With HSE06, as a correction to r²SCAN+rVV10, we obtain for the (010) surface of RbBiO2 [C2/c] an IP (HSE06) of 4.15 eV and a depth of the HSE06 conduction band minimum below the vacuum level of 1.19 eV. With HSE06, as a correction to r²SCAN, we obtain for the (010) BaAlH5 surface [Pna21, orthorhombic] an IP (HSE06) of 5.11 eV and a depth of the HSE06 conduction band minimum below the vacuum level of 1.46 eV. With HSE06, as a correction to r²SCAN+rVV10, we obtain for the (010) surface of Cu2MgGeTe3S [Cm] (against: water) an IP (HSE06) of 5.60 eV and a depth of the HSE06 conduction band minimum below the vacuum level of 4.41 eV. With HSE06, as a correction to r²SCAN+rVV10, we obtain for the (001) NaZnAs surface [P4/nmm, tetragonal] (against: CdTe) an IP (HSE06) of 2.65 eV and a depth of the HSE06 conduction band minimum below the vacuum level of 1.35 eV. Calculations on the (011) K2PtTe2 surface [Immm, orthorhombic] with HSE06, as a correction to r²SCAN+rVV10 yield an IP (HSE06) of 3.88 eV and a hybrid-functional (HSE06) electron affinity at the most stable facet of 2.36 eV. Calculations on the (31-1) Ca2Ti3O8 surface [C2/m, monoclinic] with HSE06, as a correction to r²SCAN+rVV10 yield an IP (HSE06) of 7.58 eV and a depth of the HSE06 conduction band minimum below the vacuum level of 3.15 eV. With HSE06, as a correction to r²SCAN+rVV10, we obtain for the (100) surface of Ag2TeO3 [P21/c] an IP (HSE06) of 5.90 eV and a depth of the HSE06 conduction band minimum below the vacuum level of 2.69 eV. With HSE06, as a correction to r²SCAN+rVV10, we obtain for the (120) Bi4MnFe3O12 surface [P1, triclinic] (remark: from the mean of two unlike faces) an IP (HSE06) of 6.28 eV and a depth of the HSE06 conduction band minimum below the vacuum level of 3.67 eV. With HSE06, as a correction to r²SCAN+rVV10, we obtain for the (001) MgZrN2 surface [I41/amd, tetragonal] an IP (HSE06) of 4.77 eV and a depth of the HSE06 conduction band minimum below the vacuum level of 3.24 eV. Calculations on the (100) K2CdSiS4 surface [C2, monoclinic] with HSE06, as a correction to r²SCAN+rVV10 (remark: the crystal distorts in a learned potential) yield an IP (HSE06) of 6.62 eV and a depth of the HSE06 conduction band minimum below the vacuum level of 2.79 eV. With HSE06, as a correction to r²SCAN+rVV10, we obtain for the (10-2) Zn2TeCl3 surface [P21/c, monoclinic] (against: TiO2) an IP (HSE06) of 7.51 eV and a depth of the HSE06 conduction band minimum below the vacuum level of 4.06 eV. Calculations on the (001) surface of YO(OH) [P21/m] with HSE06, as a correction to r²SCAN+rVV10 yield an IP (HSE06) of 5.55 eV and a hybrid-functional (HSE06) electron affinity at the most stable facet of -0.27 eV. With HSE06, as a correction to r²SCAN+rVV10, we obtain for the (010) Cd2NiTeO6 surface [P21/c, monoclinic] an IP (HSE06) of 8.20 eV and a depth of the HSE06 conduction band minimum below the vacuum level of 5.31 eV. With HSE06, as a correction to r²SCAN+rVV10, we obtain for the (102) surface of Ga4GeSb2Te [I-42m] (remark: about 0.3 eV more on a face of like energy) an IP (HSE06) of 4.80 eV and a depth of the HSE06 conduction band minimum below the vacuum level of 3.84 eV. With HSE06, as a correction to r²SCAN+U+rVV10, we obtain for the (10-14) PbNi(BO3)2 surface [R-3, rhombohedral] an IP (HSE06) of 8.27 eV and a hybrid-functional (HSE06) electron affinity at the most stable facet of 5.33 eV.